First-principles data

According to DFT (PBEsol), B₂NP in I-42d has an elastic stiffness constant C13 of 125.8 GPa, an elastic stiffness constant C33 of 462.3 GPa, an elastic stiffness constant C44 of 257.9 GPa, a Hill-averaged Poisson ratio of 0.146, an empirical Vickers hardness estimate of 33.95 GPa and a polycrystalline longitudinal sound velocity of 12.91 km s⁻¹.